Calculated properties

rock-salt HfN (Fm$\bar{3}$m) by LDA (remark: doubtful: the pseudopotential, basis or grid may have caused an error) => formation enthalpy -2.21 eV per atom; vs observed: formation enthalpy = -369.3 kJ/mol, or -1.914 eV/atom (298 K)
In2Al2P3Sb (Amm2) by r²SCAN (remark: doubtful: it includes the strain energy of another functional's geometry) => formation enthalpy -0.41 eV per atom
A15 AlV$_3$ by rVV10 => formation enthalpy -0.14 eV per atom
NiLuP (F$\bar{4}$3m) by PET-OMat-S+D3(BJ) (machine-learned potential) => formation enthalpy -1.04 eV per atom
ordered GeS$_{0.25}$Se$_{0.75}$ (Cc) by r²SCAN+rVV10 => formation enthalpy -0.24 eV per atom
MgPdO2 (Pmna) by PBE => formation enthalpy -1.51 eV per atom
HfTi3O8 (P2/c), P2/c order with 50% unlike pairs by PBEsol => formation enthalpy -3.25 eV per atom
ordered Mg$_{0.4}$Zn$_{0.6}$O (Imm2) by PBEsol => formation enthalpy -1.97 eV per atom
As$_3$SbSeTe$_5$ (Cm) by PBE => formation enthalpy -0.05 eV per atom
AlCuY (P$\bar{6}$2m) by PBEsol => formation enthalpy -0.47 eV per atom
TaTiGe$_2$Si$_2$ (C2) by optB88-vdW (remark: doubtful: the cell isn't fully relaxed) => formation enthalpy -0.23 eV per atom
ZrNbC (P3m1) by SevenNet-l3i5 (machine-learned potential) => formation enthalpy -0.58 eV per atom
Hf2Ir3Pt3B2 (P4mm) by r²SCAN => formation enthalpy -0.66 eV per atom
HfZrTiSe6 (P3m1) by MACE-MPA-0 (machine-learned potential) => formation enthalpy -0.98 eV per atom
BiOF (R-3m) by WC (remark: doubtful: it includes the strain energy of another functional's geometry) => formation enthalpy -1.81 eV per atom
Ta2NbCN2 (Pm) by PBEsol (remark: doubtful: it includes the strain energy of another functional's geometry) => formation enthalpy -1.15 eV per atom
Ga$_2$Sc$_5$N$_7$ (R$\bar{3}$m) by WC => formation enthalpy -1.75 eV per atom
CoFeB$_2$ (I$\bar{4}$m2) by PBE => formation enthalpy -0.38 eV per atom
MoAs (I4$_1$md) by PBEsol => formation enthalpy -0.25 eV per atom
Ta2Nb4C3N3 (P3m1) by PBE => formation enthalpy -0.85 eV per atom
Fe6PtNi5 (P4/mmm) by PET-OMat-S (machine-learned potential) => formation enthalpy -0.07 eV per atom
stishovite (SiO2) (P42/mnm) by WC (remark: doubtful: it includes the strain energy of another functional's geometry) => formation enthalpy -2.77 eV per atom; vs observed: formation enthalpy = -874.4 kJ/mol (stishovite, 298 K)
Sn$_2$Ge$_2$Se$_2$TeS (Pm) by PBE (remark: doubtful: it includes the strain energy of another functional's geometry) => formation enthalpy -0.25 eV per atom
cubic perovskite BiAlO$_3$ by LDA => formation enthalpy -2.46 eV per atom